Pt3B (P222_1) by DFT-r2SCAN -> formation enthalpy -0.2 eV/atom
Ti6CrO12 (P-1) by r2SCAN+U -> formation enthalpy -3.1 eV/atom
TlAsO4 (Cmcm) by DFT-r2SCAN -> formation enthalpy -1.1 eV/atom
Ni2TiB4 (Immm) by DFT-r2SCAN -> formation enthalpy -0.6 eV/atom
DyLa2Rb3Se6 (C2/m) by r2SCAN+rVV10 -> formation enthalpy -2.1 eV/atom
Sn16Rh4Ba3 (I4/mmm) by DFT-r2SCAN -> formation enthalpy -0.4 eV/atom
HfCe3O7 (Cmcm) by r2SCAN+U -> formation enthalpy -3.9 eV/atom
RhCs3F7 (P4/mbm) by DFT-r2SCAN -> formation enthalpy -2.5 eV/atom